DFT results

Formula	Case	Theory	Remark	Silicon–hydrogen bond length [Å]	Minimum bond distance r_min(Si–Si) [Å]	d_max(Si–Si) [Å]
clean Si(100)-p(2×2) with buckled dimers	surface Si atom (bonded to H and 3 Si; 0.2 Å below the adsorbate-free surface's top heavy atom) beside reacted HBr (split into Br (on Si) and H (on Si)), surface concentration Γ = 0.85 nm⁻²	r²SCAN+rVV10	other products may be lower	1.49	2.36	2.41